TPSSh predicts that Cd<sub>3</sub>MgF<sub>8</sub> (No. 71) (remark: doubtful: it includes the strain energy of another functional's geometry) has an enthalpy of mixing ΔH<sub>mix</sub> from the P42/mnm end members MgF<sub>2</sub> and CdF<sub>2</sub> of 20.08 meV/atom. optB86b-vdW gives MgCdF4 (I41md) (remark: doubtful: it includes the strain energy of another functional's geometry) an enthalpy of mixing ΔH<sub>mix</sub> from the P42/mnm end members MgF<sub>2</sub> and CdF<sub>2</sub> of 26.63 meV/atom.